{"compound": "Cu2MgSc2", "space_group": "P4/mbm, no. 127", "system": "(3 1 0) surface plane", "method": "r²SCAN", "vacuum work function [eV]": 3.82}
{"compound": "InAu4Ag4", "space_group": "C2/m, no. 12", "method": "r²SCAN", "G-modulus [GPa]": 24, "modulus of elasticity [GPa]": 68}
{"compound": "CdZnSi2P4", "space_group": "I-4", "method": "HSE", "mean atomic volume [A^3/atom]": 20.1}
{"compound": "PdSrTe", "space_group": "P213, no. 198", "method": "HSE06 with spin-orbit coupling", "calculated VBM–CBM gap [eV]": 0.89}